First-principles data

Crystal & Space group & Functional & Result & measured \\
\hline
CoFe & No. 11 & DFT-LDA & DOS near EF (about ±0.4 eV) 0.857 states/eV per atom; near-EF spin polarization -62.97 %; largest local spin magnetic moment μ_spin 2.699 μ_B & CoFe (ordered CsCl type, Pm-3m): ordered moment 3.05 μB (for Fe, approximate) \\
Zr₃CN₂ & No. 12 & DFT (r2SCAN) & DOS near EF (about ±0.4 eV) 0.266 states/eV per atom & - \\